DFT results

crystal  case  functional  remark  result
initially bare Si0.5Ge0.5(100), with buckled dimers (p(2×2)), after adsorbing 0.8 HF per nm²  1.23 nm² surface cell  r2SCAN+rVV10  one random arrangement of the alloy  initial-state mean Bader charge of the surface germanium atoms that go on to bond 1 added H 0.02 e; mean net atomic charge (Bader) after modification, surface Ge with 1 added H neighbors 0.16 e; mean length of the intact back bonds to Ge, Si before the modification (surface Ge bonded to 1 H of the added atoms) 2.486 Å; mean length of the intact back bonds to Ge, Si after the modification (surface Ge bonded to 1 H of the added atoms) 2.438 Å
α-cristobalite SiO2(101) with 4.9 single silanols per nm²  reaction O-Co(C5H5)* + H2O + H2O → O-Co(OH)* + CpH + H2O (co-reactant's ligand exchange; following O-H* + CoCp2 → O-Co(C5H5)* + CpH; the grafted Co is bonded to one O and one OH of the surface), 1.63 nm² cell  transition-state theory on rev-vdW-DF2//r2SCAN+rVV10  r2SCAN+rVV10 missed its lab check on barriers; a spin crossing wasn't calculated; the products lie above the transition state; the reference surface isn't in its lowest form; the reference surface relaxed to a lower form  base-10 logarithm of the rate constant (s⁻¹) at 100 °C, with the adsorbed state as the initial state 2.4; base-10 logarithm of the rate constant (s⁻¹) at 200 °C, with the adsorbed state as the initial state 4.2; base-10 logarithm of the rate constant (s⁻¹) at 300 °C, with the adsorbed state as the initial state 5.3; base-10 logarithm of the rate constant (s⁻¹) at 400 °C, with the adsorbed state as the initial state 6.1